{"compound": "O11 Se3 V2", "space_group": "P21/c, monoclinic", "method": "r2SCAN", "number of electrons in occupied 3d states per V atom": 2.9, "normalized first moment of the occupied V 3d projected density of states about the VBM [eV]": -3.49, "number of electrons in occupied 4p states per Se atom": 2.0, "normalized first moment of the occupied Se 4p projected density of states about the VBM [eV]": -4.73, "number of electrons in occupied 2p states per O atom": 4.8, "normalized first moment of the occupied O 2p projected density of states about the VBM [eV]": -2.68}
{"compound": "Ba1 C2 Fe1 O6", "space_group": "P-1, triclinic", "method": "r2SCAN+U", "G [GPa]": 24.6, "elastic modulus [GPa]": 66.4, "lateral contraction ratio ν": 0.35, "volumetric mass density [g/cc]": 4.12, "bulk modulus [GPa]": 63.7, "AU": 3.6}
{"compound": "Ca2 Co17", "space_group": "R-3m, rhombohedral", "method": "r2SCAN", "ΔEf [eV/atom]": 0.04}
{"compound": "Pd8AlTe2", "space_group": "C2/m", "method": "r2SCAN", "mean Bader atomic volume of palladium [Å3]": 17.2, "mean Bader atomic volume of aluminum [Å3]": 6.2, "mean Bader atomic volume of tellurium [Å3]": 19.1}
{"compound": "Ag5 Sb1 Te4", "space_group": "C2/m, monoclinic", "method": "r2SCAN+rVV10", "density of states at the Fermi energy including spin-orbit interaction [per eV per atom]": 0.07}
{"compound": "ScIn2CrO6", "space_group": "R3", "method": "r2SCAN+U", "electron effective mass in the ab plane [m0]": 0.41, "electron effective mass along the c axis [m0]": 0.42}
{"compound": "Ca4AuZn2", "space_group": "I4/mmm", "method": "r2SCAN", "cell volume per atom [Å³ per atom]": 27.5}
{"compound": "Ag6 Au1 Sn1", "space_group": "P-6m2, hexagonal", "method": "r2SCAN", "real part of the dielectric constant at a wavelength of 633 nm": -19, "Im(ε) at 633 nm": 12}